SrLa2Rh9 (R-3m), neutral Rh vacancy (site 3 of 3), 36-atom cell, from the pure elements | HSE06 (remark: doubtful: it includes the strain energy of another functional's geometry) | defect formation enthalpy ΔHf: 1.8 eV
Na2ZnGeO4 (Pc), neutral O interstitial, 32-atom cell, from the pure elements | HSE06 (remark: doubtful: it includes the strain energy of another functional's geometry) | defect formation enthalpy ΔHf: 1.7 eV
Fe₃NiZr₂ (No. 166), Fe_Zr (q = 0), 24-atom supercell, elemental reference states | SevenNet-l3i5 (machine-learned potential) (remark: not the ground state) | defect formation enthalpy ΔHf: 0.9 eV
Al₅Ga₃N₄P₄ (No. 6), V_N (q = 0) (next to 2 Al and 2 Ga), 32-atom supercell, elemental reference states | PBEsol | defect formation enthalpy ΔHf: 2.9 eV
O₅PV, neutral vanadium-on-phosphorus antisite in a sheet, 28-atom supercell, elemental reference states | r²SCAN | defect formation enthalpy ΔHf: 0.0 eV
C₅Ta₂W₃ (No. 38), V_Ta (q = 0), 30-atom supercell, elemental reference states | HSE06 (remark: doubtful: it includes the strain energy of another functional's geometry) | defect formation enthalpy ΔHf: 5.9 eV
Al₃CuRu (No. 107), Ru_Cu (q = 0), 25-atom supercell, elemental reference states | PET-MAD-S 1.6 (machine-learned potential) | defect formation enthalpy ΔHf: -1.8 eV
BaF₆V₂ (No. 162), v_V (q = 0), 27-atom supercell, elemental reference states | r²SCAN+D3(BJ)-ATM (remark: not the ground state; doubtful: it includes the strain energy of another functional's geometry) | defect formation enthalpy ΔHf: 0.9 eV
Ti2SbTe2 (R-3m), neutral Sb interstitial, 35-atom cell, from the pure elements | HSE06+D3(BJ) (remark: doubtful: it includes the strain energy of another functional's geometry) | defect formation enthalpy ΔHf: 1.6 eV
AlGa₇Se₄Te₄ (No. 156), Se_Ga (q = 0) (site 6 of 7), 48-atom supercell, elemental reference states | HSE06+D3(BJ) (remark: doubtful: it includes the strain energy of another functional's geometry) | defect formation enthalpy ΔHf: 2.6 eV
FeScZn₄ (No. 216), V_Sc (q = 0), 24-atom supercell, elemental reference states | PET-OMat-S (machine-learned potential) | defect formation enthalpy ΔHf: 2.9 eV
ordered FeGa₀.₅Al₀.₅ (No. 225), Al_Ga (q = 0), 32-atom supercell, elemental reference states | MACE-MPA-0 (machine-learned potential) | defect formation enthalpy ΔHf: -0.6 eV
Ca₂Cu₂Sr (No. 9), V_Ca (q = 0) (3-fold site), 30-atom supercell, elemental reference states | r²SCAN | defect formation enthalpy ΔHf: 1.4 eV
C₃Ga₂Hf₅ (No. 2), V_Hf (q = 0) (site 3 of 3), 30-atom supercell, elemental reference states | r²SCAN (remark: doubtful: it includes the strain energy of another functional's geometry) | defect formation enthalpy ΔHf: 5.5 eV
Al₄As₄InP (No. 44), Hᵢ (q = 0), 50-atom supercell, elemental reference states | BEEF-vdW (remark: doubtful: it includes the strain energy of another functional's geometry) | defect formation enthalpy ΔHf: 2.1 eV
Ca₆GaZn (No. 139), V_Zn (q = 0), 32-atom supercell, elemental reference states | HSE06 (remark: doubtful: it includes the strain energy of another functional's geometry) | defect formation enthalpy ΔHf: 0.7 eV
SrCa3Au4 (P4/mmm), neutral Ca vacancy (site 1 of 3), 32-atom cell, from the pure elements | r²SCAN+SOC (remark: doubtful: it includes the strain energy of another functional's geometry) | defect formation enthalpy ΔHf: 2.2 eV
TaBSe (R-3m), neutral Ta interstitial, 24-atom cell, from the pure elements | OFR2 (remark: doubtful: it includes the strain energy of another functional's geometry) | defect formation enthalpy ΔHf: 3.6 eV
CuNbPd₆ (No. 123), Cu_Pd (q = 0) (next to 4 Cu and 8 Pd), 32-atom supercell, elemental reference states | PET-OMat-S (machine-learned potential) | defect formation enthalpy ΔHf: 0.1 eV
Ir₆TaZr (No. 123), V_Ir (q = 0) (site 1 of 2), 32-atom supercell, elemental reference states | r²SCAN | defect formation enthalpy ΔHf: 3.3 eV
Ge₅SiSn₆ (No. 156), V_Sn (q = 0) (site 6 of 6), 36-atom supercell, elemental reference states | r²SCAN | defect formation enthalpy ΔHf: 0.9 eV
BaSn2O3 (Pnna), neutral Sn vacancy, 24-atom cell, from the pure elements | PBEsol | defect formation enthalpy ΔHf: 2.8 eV
C₇Hf₅Ta₂ (No. 2), V_C (q = 0) (next to 5 Hf and 1 Ta), 28-atom supercell, elemental reference states | PET-OMAD-S (machine-learned potential) | defect formation enthalpy ΔHf: 1.6 eV
LuH2Br, neutral Br vacancy in a sheet, 32-atom cell, from the pure elements | r²SCAN+rVV10 | defect formation enthalpy ΔHf: 4.0 eV